First-principles data

* Hf(NEtMe)4 adsorbed on bare Ru(0001), associative (non-dissociative) adsorption at 0.63 nm⁻²: r2SCAN+rVV10 shortest bond from adsorbate Hf to surface Ru 2.83 Å, shortest bond from adsorbate N to surface Ru 2.22 Å, shortest bond from adsorbate H to surface Ru 2.07 Å, largest change in Hf-N bond length on adsorption 0.130 Å, largest change in C-H bond length on adsorption 0.030 Å, largest change in C-N bond length on adsorption 0.025 Å